Calculated properties

With r2SCAN, we obtain for the barium magnesium germanide BaMgGe2 [No. 62] a quadrupole coupling size (Mg) of 4.48 MHz and a highest NQR line (Mg) of 1.30 MHz.
With r2SCAN, we obtain for the Sr-Au-Zn compound SrAu2Zn [No. 62] a quadrupole coupling size (Zn) of 15.6 MHz and a highest NQR line (Zn) of 4.67 MHz.